Calculations on the gas-phase ion-pair formation e⁻ + Ti(NH2)(NMe2)2 → Ti(NH2)(NMe2)⁺ + NMe2⁻ + e⁻ with r2SCAN-D4//ωB97X-D3(BJ) (remark: not checked against measurements) yield a reaction threshold energy from thermochemistry at 0 K of 9.08 eV. With PBE0-D3(BJ)//ωB97X-D3(BJ), we obtain for the electron-attachment-induced cleavage of vapor-phase RuO$_{2}$H$_{2}$ into neutral Ru(O)H$_{2}$ and the atomic oxygen anion (remark: not checked against measurements) a reaction threshold energy from thermochemistry at 0 K of 3.76 eV. Calculations on the reaction Ir(OAc)(g) + e⁻ → Ir⁺(g) + OAc(g) + 2e⁻ with r2SCAN-D4//ωB97X-D3(BJ) (remark: not checked against measurements; a ground state's spin is unsure) yield a reaction threshold energy from thermochemistry at 0 K of 11.82 eV. Calculations on the gas-phase reaction e + NbBr → Br⁺ + Nb + 2e with PBE0-D3(BJ)//ωB97X-D3(BJ) (remark: not checked against measurements; includes a large, rough spin-orbit shift) yield a reaction threshold energy from thermochemistry at 0 K of 15.61 eV. With B2GP-PLYP-D3(BJ)//ωB97X-D3(BJ), we obtain for the gas-phase dissociative ionization e⁻ + BMe2(OSiH3) → BMe2 + SiH3O⁺ (rearranged) + 2 e⁻ (remark: not checked against measurements) a reaction threshold energy from thermochemistry at 0 K of 12.54 eV. Calculations on the electron-impact fragmentation of AlH(AsH$_{3}$) gas into the anion AlH⁻ and the cation AsH$_{3}$⁺ with ωB97M-V//ωB97X-D3(BJ) (remark: not checked against measurements; the neutral has a lower form) yield a reaction threshold energy from thermochemistry at 0 K of 9.80 eV. With PBE0-D3(BJ)//ωB97X-D3(BJ), we obtain for the gas-phase dissociative ionization e⁻ + CF2I2 → CF2I⁺ + I + 2 e⁻ a reaction threshold energy from thermochemistry at 0 K of 10.09 eV. With B2GP-PLYP-D3(BJ)//ωB97X-D3(BJ), we obtain for the reaction Bi(NH$_{2}$)$_{2}$(g) + e⁻ → Bi(NH$_{2}$)⁻(g) + NH$_{2}$(g) (remark: not checked against measurements) a reaction threshold energy from thermochemistry at 0 K of 1.01 eV. Calculations on the gas-phase dissociative ionization e⁻ + WEtCl5 → WCl5⁺ + C2H5 + 2 e⁻ with ωB97M-V//ωB97X-D3(BJ) (remark: not checked against measurements) yield a reaction threshold energy from thermochemistry at 0 K of 9.61 eV. Calculations on the gas-phase dissociative electron attachment e⁻ + Co(CO)(NO)(OH2) → Co(CO)(OH2)⁻ + NO with r2SCAN-D4//ωB97X-D3(BJ) (remark: not checked against measurements; a ground state's spin is unsure) yield a reaction threshold energy from thermochemistry at 0 K of 1.77 eV. Calculations on the gas-phase DEA reaction CrOF + e⁻ → CrF⁻ + O with r2SCAN-D4//ωB97X-D3(BJ) (remark: not checked against measurements) yield a reaction threshold energy from thermochemistry at 0 K of 4.71 eV. Calculations on the gas-phase dissociative ionization e⁻ + InMe2(CF3) → InMe2⁺ + CF3 + 2 e⁻ with CCSD(T)//ωB97X-D3(BJ) (remark: not checked against measurements) yield a reaction threshold energy from thermochemistry at 0 K of 8.70 eV. With CCSD(T)//ωB97X-D3(BJ), we obtain for the Ca(O$_{2}$CH)⁺ + O$_{2}$CH⁻ channel in the electron-impact ion-pair dissociation of gas-phase Ca(O$_{2}$CH)$_{2}$ (remark: not checked against measurements) a reaction threshold energy from thermochemistry at 0 K of 7.87 eV. Calculations on I⁻ formation from gaseous CF$_{2}$ICF$_{2}$I by electron-induced ion-pair dissociation, leaving CF$_{2}$ICF$_{2}$⁺ (parent molecule: tetrafluoro-1,2-diiodoethane) with ωB97M-V//ωB97X-D3(BJ) (remark: not checked against measurements) yield a reaction threshold energy from thermochemistry at 0 K of 7.66 eV. Calculations on the gas-phase DEA reaction OsOCl$_{4}$ + e⁻ → OsCl$_{4}$⁻ + O with PBE0-D3(BJ)//ωB97X-D3(BJ) (remark: not checked against measurements) yield a reaction threshold energy from thermochemistry at 0 K of 0.60 eV. Calculations on the IrO$_{2}$ + I⁺ + 2e⁻ channel in the electron ionization of gas-phase IrO$_{2}$I with r2SCAN-D4//ωB97X-D3(BJ) (remark: not checked against measurements; includes a large, rough spin-orbit shift) yield a reaction threshold energy from thermochemistry at 0 K of 13.24 eV.